First-principles data

When the gas-phase dissociative electron attachment e⁻ + CoCp(CO)(OH2) → Co(CO)(OH2) + Cp⁻ is calculated with ωB97M-V//ωB97X-D3(BJ) (remark: not checked against measurements; a ground state's spin is unsure), the thermochemical threshold Eth(0 K) is 1.28 eV.
When the gas-phase ion-pair formation e⁻ + CrO2H(NMe2) → Cr(O)H(NMe2)⁺ + O⁻ + e⁻ is calculated with PBE0-D3(BJ)//ωB97X-D3(BJ) (remark: not checked against measurements; the double hybrid and the other functionals disagree), the thermochemical threshold Eth(0 K) is 11.61 eV.
We ran CCSD(T)//ωB97X-D3(BJ) on the gas-phase ion-pair formation e⁻ + GeCl2(NHMe2) → GeCl2⁻ + HNMe2⁺ + e⁻ (remark: not checked against measurements) and found that its thermochemical threshold Eth(0 K) is 8.06 eV.
When the gas-phase dissociative ionization e⁻ + Ti(NHtBu)(OMe)3 → Ti(OMe)3 + NHtBu⁺ (rearranged) + 2 e⁻ is calculated with r2SCAN-D4//ωB97X-D3(BJ) (remark: not checked against measurements), the thermochemical threshold Eth(0 K) is 8.36 eV.
When the gas-phase dissociative electron attachment e⁻ + La(OMe)3 → La(OMe)2 + OCH3⁻ is calculated with CCSD(T)//ωB97X-D3(BJ) (remark: not checked against measurements), the thermochemical threshold Eth(0 K) is 3.11 eV.
When the gas-phase dissociative electron attachment e⁻ + NbF4(OtBu) → NbF3(OtBu)⁻ + F is calculated with B2GP-PLYP-D3(BJ)//ωB97X-D3(BJ) (remark: not checked against measurements), the thermochemical threshold Eth(0 K) is 4.32 eV.
We ran CCSD(T)//ωB97X-D3(BJ) on the gas-phase ion-pair formation e⁻ + TiF3(NMe2) → TiF3⁻ + NMe2⁺ (rearranged) + e⁻ (remark: not checked against measurements; some of this molecule's thresholds have a large triples correction; spin-contaminated) and found that its thermochemical threshold Eth(0 K) is 8.14 eV.
We ran CCSD(T)//ωB97X-D3(BJ) on the gas-phase dissociative ionization e⁻ + AcOnBu → CH3CH2CH2CH2O + CH3CO⁺ + 2 e⁻ (parent molecule: butyl acetate) and found that its thermochemical threshold Eth(0 K) is 11.20 eV.
We ran r2SCAN-D4//ωB97X-D3(BJ) on the gas-phase dissociative ionization e⁻ + In(NMe2)2 → In(NMe2) + NMe2⁺ (rearranged) + 2 e⁻ (remark: not checked against measurements) and found that its thermochemical threshold Eth(0 K) is 6.65 eV.
When the gas-phase ion-pair formation e⁻ + Zr(NMe2)(OH)3 → Zr(OH)3⁻ + NMe2⁺ (rearranged) + e⁻ is calculated with B2GP-PLYP-D3(BJ)//ωB97X-D3(BJ) (remark: not checked against measurements), the thermochemical threshold Eth(0 K) is 9.20 eV.
We ran PBE0-D3(BJ)//ωB97X-D3(BJ) on the gas-phase dissociative electron attachment e⁻ + SeMe(OtBu) → Se(OtBu) + CH3⁻ (remark: not checked against measurements) and found that its thermochemical threshold Eth(0 K) is 2.55 eV.
When the gas-phase dissociative electron attachment e⁻ + As(OEt)3 → As(OEt)2⁻ + OEt is calculated with CCSD(T)//ωB97X-D3(BJ) (remark: not checked against measurements; a structure keeps a stray imaginary mode), the thermochemical threshold Eth(0 K) is 2.42 eV.
When the gas-phase dissociative ionization e⁻ + GeH(NMe2) → GeH + NMe2⁺ (rearranged) + 2 e⁻ is calculated with r2SCAN-D4//ωB97X-D3(BJ) (remark: not checked against measurements), the thermochemical threshold Eth(0 K) is 9.18 eV.
When the gas-phase dissociative ionization e⁻ + Ta(CH2SiMe3)Cl4 → TaCl4 + CH2SiMe3⁺ (rearranged) + 2 e⁻ is calculated with PBE0-D3(BJ)//ωB97X-D3(BJ) (remark: not checked against measurements), the thermochemical threshold Eth(0 K) is 8.97 eV.
When the gas-phase dissociative ionization e⁻ + HfCl(NMe2)2 → HfCl(NMe2) + NMe2⁺ (rearranged) + 2 e⁻ is calculated with PBE0-D3(BJ)//ωB97X-D3(BJ) (remark: not checked against measurements; the spin-orbit correction may lower a closed shell slightly too much), the thermochemical threshold Eth(0 K) is 9.85 eV.
When the gas-phase dissociative electron attachment e⁻ + MgPhCl → MgPh⁻ + Cl is calculated with r2SCAN-D4//ωB97X-D3(BJ) (remark: not checked against measurements), the thermochemical threshold Eth(0 K) is 3.76 eV.